At the vdW-DF level, the WPt5Cu4(110) surface [P4/mmm] (5.9 Å film) shows a density of states within about 0.2 eV of the Fermi level of 0.729 states/eV per atom.

At the vdW-DF2 level, the TiMoSi(001) surface [Pnma] (12.0 Å film) shows a density of states within about 0.2 eV of the Fermi level of 0.660 states/eV per atom.

At the HISS level, the WMoGeSi3(010) surface [Cmcm] (7.9 Å film) shows a density of states within about 0.2 eV of the Fermi level of 0.201 states/eV per atom.

According to GGA-PBEsol, the V5Cr4Zn(101) surface [P4/mmm] (5.7 Å film) has a density of states within about 0.2 eV of the Fermi level of 1.220 states/eV per atom.